First-principles data

Ag3Au3In2 [P-6m2, no. 187]
functional: PET-OMAD-S (machine-learned potential)
volume: 17.8 Å³ per atom

Hf2ZrCN2 [P3m1, no. 156]
functional: PET-OMat-S (machine-learned potential)
bulk modulus: 231 GPa

TaMoN2 [P-6m2, no. 187]
functional: DFT (LDA)
density of states within about 0.4 eV of the Fermi level: 0.430 states/eV per atom

BiSbSeTe2, two-dimensional crystal
functional: r2SCAN+D3(BJ)
remark: doubtful
electron affinity: 4.33 eV